DFT results

- ordered Si0.5Ge0.5 (Cm): DFT (LDA) theoretical minimum direct energy gap 1.007 eV
- ordered In0.5Ga1.5NSb (C2), Zn incorporated on the In sublattice (Zn_In), 1 in 4: r2SCAN+rVV10+SOC (remark: doubtful: it includes the strain energy of another functional's geometry) energy of substitution 0.3 eV
- TaPtSe3Te (Cm), Nb incorporated on the Ta sublattice (Nb_Ta), 16.7% Nb: optB88-vdW density of states N(E) averaged over approximately E_F ± 0.4 eV 0.487 states/eV per atom
- In3AlSb3As (Pm): LAK (remark: doubtful: it includes the strain energy of another functional's geometry) ΔH_mix relative to In3AlSb4 (Amm2) and In3AlAs4 (Amm2) 24.18 meV/atom
- MgHf2Ir3 (P4/mmm), (101)-oriented surface, 9.0 Å film: HSEsol (remark: doubtful: it includes the strain energy of another functional's geometry) surface formation energy 2.6 J m-2
- V2W5C2N5 (P3m1): vdW-DF3-opt2 (remark: doubtful: it includes the strain energy of another functional's geometry) formation energy -0.6 eV/atom
- BaLaAlS4 (P21/m), Sn incorporated on the Al sublattice (Sn_Al), 1 in 4: DFT-r2SCAN cell spin magnetic moment 1 μB, highest spin magnetic moment among all atomic sites 0.183 μB
- AuSnSbTe3 (P21/m), Cl substituting for Te (next to 3 Au, 1 Sb and 2 Sn), 1 in 12: DFT-PBEsol energy of substitution -0.6 eV
- monoclinic wolframite scandium niobate, Ir incorporated on the Sc sublattice (Ir_Sc), 1 in 8: DFT-PBEsol energy of substitution 8.4 eV
- ditantalum silicide (Ta2Si) (I4/mcm), Zn incorporated on the Si sublattice (Zn_Si), 1 in 8: BEEF-vdW energy of substitution 1.6 eV
- AuInSn (P63mc), neutral missing Sn atom (v_Sn), 24-atom cell: TM density of states N(E) averaged over approximately E_F ± 0.4 eV 0.433 states/eV per atom
- ordered TiNiGe0.75Si1.25 (Pm), Mn incorporated on the Ni sublattice (Mn_Ni) (site 1 of 4), 1 in 8: DFT-HSE06 energy of substitution 2.3 eV
- ordered Zr0.25Ti1.75C (Pm), neutral missing Ti atom (v_Ti) (site 3 of 5), 36-atom cell, from the pure elements: DFT-HSE06 (remark: doubtful: it includes the strain energy of another functional's geometry) defect formation energy 4.6 eV
- Ca2YAgSe4 (P2/m), neutral missing Ag atom (v_Ag), 32-atom cell, from the pure elements: DFT-HSE06 (remark: doubtful: it includes the strain energy of another functional's geometry) defect formation energy 1.3 eV
- CaZrTeO6 (P312), S incorporated on the O sublattice (S_O), 1 in 18: SevenNet-l3i5 (machine-learned potential) energy of substitution 2.7 eV
- Fe3Pt (Pm-3n), Pd incorporated on the Pt sublattice (Pd_Pt), 1 in 8: DFT-PBEsol density of states N(E) averaged over approximately E_F ± 0.4 eV 0.886 states/eV per atom, spin polarization ratio near the Fermi energy -44.15 %, cell spin magnetic moment 67.88 μB, highest spin magnetic moment among all atomic sites 2.728 μB
- Zr4RuRh (P4/mmm), (101)-oriented surface, 12.5 Å film: DFT-HSE06 theoretical electronic band gap 0.0 eV
- Hf3Zr4TaN8 (R-3m): DFT-r2SCAN density of states N(E) averaged over approximately E_F ± 0.4 eV 0.318 states/eV per atom
- Rb2Cd2SSe2 (C2/m), neutral Cd vacancy, 28-atom cell: DFT-PBEsol (remark: doubtful: the moment doesn't fit the electron count, so bands are partly filled on this k-mesh) cell spin magnetic moment 1.144 μB, highest spin magnetic moment among all atomic sites 0.256 μB
- Rh8Co (I4/mmm), (110)-oriented surface, 11.3 Å film: DFT-r2SCAN (remark: not the ground state) density of states N(E) averaged over approximately E_F ± 0.2 eV 1.418 states/eV per atom, spin polarization ratio near the Fermi energy 0.57 %, highest spin magnetic moment among all atomic sites 2.289 μB
- CaMg6Zn6 (P6/mmm): PET-OMAD-S (machine-learned potential) lowest optical phonon frequency at Γ (imaginary shown as negative) 55.41 1/cm
- Ti2Se (C2/m): rev-vdW-DF2 (remark: doubtful: it includes the strain energy of another functional's geometry) formation energy -0.8 eV/atom
- Pd9AgSn2 (P4/mmm): optB88-vdW density of states N(E) averaged over approximately E_F ± 0.4 eV 0.751 states/eV per atom
- YFeCo3B (P6/mmm), C incorporated on the B sublattice (C_B), 1 in 6: DFT-PBEsol energy of substitution 0.7 eV